Within r2SCAN, LuTi3Nb2Mn12 intermetallic (Cm, monoclinic) is found to have a shear modulus of 77 GPa and a Young's modulus of 171 GPa.
Within r²SCAN+D4, Se2 Te1 (C2, monoclinic) is found to have a formation energy of -0.01 eV per atom.
Cr2Nb8O7 (chromium niobium oxide) (I4/mmm, tetragonal) (double counting: following, bands: pbesol, kelvin: 600) was studied in PBEsol+DMFT at 600 K, where its magnetic ions' share of the states at the poorer edge of the gap by DMFT, taken as 0 if there is no gap or a wide band sets it equals 0.00 %.
F3 Hg3 O2 Tl1 (P6_3mc, hexagonal) was studied in r²SCAN+rVV10, where its volume equals 16.3 Å³ per atom.